First-principles data

* trigonal InGa2TeSe2 (space group P3m1), S_Te (site 2 of 2), 1/8 substitution: HSE06+D3(BJ) substitution energy -0.81 eV
* V2NbMoS8 (space group Imm2), Ti substituting for V, 1 in 4: r2SCAN+D3(BJ) (remark: doubtful: it includes the strain energy of another functional's geometry) substitution energy -0.77 eV
* orthorhombic Ca2Zn3Ga4Si (space group C222), In_Ga (site 2 of 3), 1/12 substitution: PET-MAD-S 1.6 (machine-learned potential) substitution energy 0.20 eV
* tetragonal YIrAl4Si2 (space group P4/mmm), Ge_Al, 1/16 substitution: r2SCAN substitution energy 1.08 eV
* orthorhombic Y2Co5Ni5 (space group Pmmm), Pt_Ni (next to 4 Co and 4 Ni), 1/10 substitution: r2SCAN substitution energy -1.25 eV
* Nb3Si2 (space group P4/mbm), Cr substituting for Nb (6-fold site), 1 in 18: PBEsol substitution energy 1.60 eV
* rhombohedral Zr4NbNi5Sn5 (space group R3m), Al_Sn (site 5 of 5), 1/15 substitution: HSE06 substitution energy 0.27 eV
* stannite copper cadmium germanium selenide, Mg_Cu, 1/8 substitution: PBEsol substitution energy -1.17 eV
* orthorhombic Ca2NbNi3As4 (space group C222), P_As (site 3 of 3), 1/12 substitution: HSE06 substitution energy -0.34 eV
* Fr2Ga3 (space group Fmmm), Zn substituting for Ga (5-fold site), 1 in 18: PBEsol substitution energy 0.28 eV
* R-niobium(V) oxide, Se_O (next to 3 Nb), 1/30 substitution: r2SCAN substitution energy 5.00 eV
* hexagonal gadolinium indate (space group P6_3cm), N_O (site 4 of 4), 1/18 substitution: SevenNet-l3i5 (machine-learned potential) substitution energy 4.92 eV
* rhombohedral B13C2 (space group R-3m), Br_B (next to 2 C), 1/26 substitution: r2SCAN substitution energy 5.76 eV
* h-tungsten(VI) oxide (space group P6_3/mcm), N_O (next to 1 W), 1/18 substitution: PBEsol substitution energy 4.90 eV
* tetragonal ZnGa2SiAs4 (space group I-42m), Cd_Ga, 1/10 substitution: r2SCAN substitution energy 1.27 eV
* orthorhombic Ti5Ga2Sn (space group Fmmm), Ge_Sn, 1/4 substitution: PET-OMat-S (machine-learned potential) substitution energy -0.69 eV
* rhombohedral InAl3P4 (space group R3m), Cd_In, 1/4 substitution: TM (remark: doubtful: it includes the strain energy of another functional's geometry) substitution energy 1.00 eV
* MgBi2Te4, Zr_Bi in a sheet, 1/8 substitution: MACE-MPA-0 (machine-learned potential) substitution energy -1.25 eV
* trigonal GaGeO3 (space group P-31m), Al_Ga, 1/6 substitution: LDA substitution energy -3.34 eV
* trigonal Al3PAsSb (space group P3m1), S_As (site 1 of 2), 1/8 substitution: TM (remark: doubtful: it includes the strain energy of another functional's geometry) substitution energy 0.00 eV
* orthorhombic Ti3SiO (space group Cmcm), F_O, 1/6 substitution: r2SCAN+D3(BJ) substitution energy 2.26 eV
* orthorhombic barium metaniobate (space group Pbam), Ru_Nb, 1/8 substitution: PET-OMat-S (machine-learned potential) substitution energy 6.51 eV
* monoclinic Pt2SSe2Te (space group Pm), As_Te (site 2 of 2), 1/4 substitution: r2SCAN+D3(BJ) substitution energy 0.12 eV
* hexagonal Ta3V2N5 (space group P-6m2), C_N (site 1 of 3), 1/20 substitution: r2SCAN substitution energy 1.89 eV